| crystal | space group | case | method | mean distance to the nearest neighbour [Å] | mean distance from the Pd site to its first shell of neighbours [Å] |
|---|---|---|---|---|---|
| ordered Pd2Ge0.5Si0.5 | P-6m2 | at the lattice parameters of Ni4GeSi | r2SCAN | 2.335 | 2.533 |